Simulation summary

With LAK on r2SCAN geometries, we obtain for β-phase Ga2O3 (C2/m) at a doping level of 1.6×10²¹ cm⁻³ (Ti substituting for 4.17% of the Ga atoms) (neutral impurity under periodic boundary conditions, site surrounded by 6 O, site-symmetry group m (Cs), cell held at the undoped r2SCAN lattice, without spin-orbit coupling) (remark: not checked against measurements; dopant states pin the Fermi level, so the carrier count is an estimate) a penetration of the Fermi level into the rigid conduction band of the undoped host filled with as many electrons of 0.131 eV and a g(EF) of the undoped host in the rigid-band model at equal electron concentration of 3.7e+20 per eV per cm³.
Calculations on an isolated neutral Ne–Ag atom pair (lowest state found, referenced to the free atoms) with scalar-relativistic PBE0 (remark: not checked against measurements) yield a pair potential V(r) at r = 0.2 Å of 8720.5 eV, a pair potential V(r) at r = 0.25 Å of 5364.7 eV, a pair potential V(r) at r = 0.3 Å of 3506.6 eV, a pair potential V(r) at r = 0.35 Å of 2423.0 eV, a pair potential V(r) at r = 0.4 Å of 1744.2 eV and a pair potential V(r) at r = 0.45 Å of 1271.6 eV.
With transition-state theory on RPBE, we obtain for an isolated Mo adatom on Co(0001) with 25% Sb in the top layer (remark: not checked against measurements; the adatom is metastable, as it's lower once it enters or rearranges the surface; the added element's arrangement is assumed; the prefactor is assumed, and may be tenfold off) a kex per path, adatom ↔ surface atom (T = 25 °C) of 12000 s⁻¹, a kex per path, adatom ↔ surface atom (T = 100 °C) of 550000 s⁻¹, a kex per path, adatom ↔ surface atom (T = 250 °C) of 4.1e+07 s⁻¹ and a kex per path, adatom ↔ surface atom (T = 400 °C) of 4.5e+08 s⁻¹.
Calculations on the initial uptake of bis(2,4-dimethylpentadienyl)ruthenium with no inhibitor on clean Ru(0001) vs. AlN(0001) with 75% of the surface Al atoms terminated by NH2 and 25% by NH3 (precursor partial pressure 10 Pa) with transition-state theory on optB88-vdW//r2SCAN+rVV10 (no better than guessing on published processes) (remark: r2SCAN+rVV10 missed its lab check on sticking probabilities; first steps on ideal surfaces, not a film's selectivity; this approach missed its lab check on selectivity; uptake on AlN is rough; uptake on Ru(0001) may be too high) yield a base-10 logarithm of the uptake rate on Ru(0001) relative to AlN at 150 °C of 25.1, a base-10 logarithm of the uptake rate on Ru(0001) relative to AlN at 250 °C of 21.2 and a base-10 logarithm of the uptake rate on Ru(0001) relative to AlN at 350 °C of 18.6.
Calculations on tetragonal (P42/nmc) Hf0.5Zr0.5O2:Ga,F with Ga at a cation-site fraction of 6.25% and F at an anion-site fraction of 3.12% (no applied stress, one SQS realization with cell contents Hf15Zr15Ga2O62F2) with DFT-HSE06 (remark: the same calculation in r2SCAN+rVV10 missed its lab check; the tetragonal cell is distorted, and is tetragonal only on average; the cell is held, and may deform if free) yield an average clamped static dielectric constant of 35.7, a lowest principal static κ at fixed strain of 18.7, a middle eigenvalue of the static dielectric tensor at fixed strain of 36.9 and a largest eigenvalue of the static dielectric tensor at fixed strain of 51.6.
Calculations on tricarbonyl(1,3-cyclohexadiene)ruthenium adsorbed on a full inhibitor layer of acetic acid (bound by AcOH + OH* → C2H3O2* + H2O; 0.7 per nm²) on amorphous SiO2 with a methylated surface, used as a model of SiOCH, having 2.8 Si-CH3 and 1.4 OH per square nanometer (lateral cell area: 1.45 nm²) with transition-state theory on HSE06-D3(BJ)//r2SCAN+rVV10 (remark: not checked against measurements; one patch of a glass that a learned potential made; the slab may have a lower form; with estimated vibrations) yield a decadic logarithm of the molecular desorption rate constant in s⁻¹ at 150 °C of 11.5 and a decadic logarithm of the molecular desorption rate constant in s⁻¹ at 250 °C of 12.8.
With HSE06 ΔSCF on r2SCAN geometries, we obtain for a zinc interstitial (Zn_i) in diamond cubic silicon (charge 0, atom: Zn with 10 Si at 2.45 to 2.77 Å, part of the defect) (remark: such values missed their lab check, which had only other elements; one k-point can split like atoms by about 0.3 eV) a Zn 2p core-level binding energy shift relative to substitutional Zn on the Si site in charge state -2 of 1.76 eV.
With DFT-r2SCAN, we obtain for a Si DB backed by three Si atoms near the Si(001)/SiO2 interface, interface model 3 (0.8 Å into the Si from interface 2, total charge 0, reaction: Si• + H2 → Si-H + H) (remark: one path at one site in one model; the end was held apart, and is no minimum; the same calculation in HSE06 missed its lab check) an energy difference between final and initial states, E_f − Ei of 1.09 eV.